transition-state theory on ωB97M-V//r2SCAN+rVV10 run on alpha-cristobalite SiO2 (101) surface, single silanol coverage 4.9 /nm², reaction O-SiH2(NEt2)* + N2O → O-SiH(NEt2)(OH)* + N2 (oxidant's insertion; following O-H* + SiH2(NEt2)2 → O-SiH2(NEt2)* + HNEt2; the grafted Si is bonded to one O of the surface), 1.63 nm² cell (remark: not checked against measurements) finished: log10 of the rate of crossing the barrier in s⁻¹ (from the gas at 1 Torr, per free site, 100 °C) = -23.2, log10 of the rate of crossing the barrier in s⁻¹ (from the gas at 1 Torr, per free site, 200 °C) = -17.7, log10 of the rate of crossing the barrier in s⁻¹ (from the gas at 1 Torr, per free site, 300 °C) = -14.1, log10 of the rate of crossing the barrier in s⁻¹ (from the gas at 1 Torr, per free site, 400 °C) = -11.5, log10 of the rate constant of crossing the barrier in s⁻¹ (from the adsorbed state, 100 °C) = -16.9, log10 of the rate constant of crossing the barrier in s⁻¹ (from the adsorbed state, 200 °C) = -10.7
transition-state theory on ωB97M-V//r2SCAN+rVV10 run on Si(001)-(2×1):H with non-rebonded SB steps, reaction BCl3(g) + H* → BCl2* + HCl(g) (exchange with a surface group; the two bonds swap partners) at a surface Si atom at a step's edge, 4.73 nm² cell (remark: not checked against measurements) finished: log10 of the rate of crossing the barrier in s⁻¹ (from the gas at 1 Torr, per free site, 400 °C) = -12.4, log10 of the rate of crossing the barrier in s⁻¹ (from the gas at 1 Torr, per free site, 600 °C) = -9.1, log10 of the rate of crossing the barrier in s⁻¹ (from the gas at 1 Torr, per free site, 800 °C) = -6.9, log10 of the rate of crossing the barrier in s⁻¹ (from the gas at 1 Torr, per free site, 1000 °C) = -5.4, log10 of the rate constant of crossing the barrier in s⁻¹ (from the adsorbed state, 400 °C) = -4.4, log10 of the rate constant of crossing the barrier in s⁻¹ (from the adsorbed state, 600 °C) = -0.6
transition-state theory on RPBE//r2SCAN+rVV10 run on otherwise H-covered Si(001)-2×1, reaction Ge2H6(g) → GeH3* + GeH3* (dissociative adsorption; GeH3 goes to the Si atom and GeH3 to the Ge atom) at the two atoms of one dimer (bare Si and bare Ge), 2.36 nm² cell (remark: r2SCAN+rVV10 missed its lab check on barriers; a lower path may exist) finished: log10 of the rate of crossing the barrier in s⁻¹ (from the gas at 1 Torr, per free site, 400 °C) = -4.3, log10 of the rate of crossing the barrier in s⁻¹ (from the gas at 1 Torr, per free site, 600 °C) = -2.9, log10 of the rate of crossing the barrier in s⁻¹ (from the gas at 1 Torr, per free site, 800 °C) = -1.9, log10 of the rate of crossing the barrier in s⁻¹ (from the gas at 1 Torr, per free site, 1000 °C) = -1.2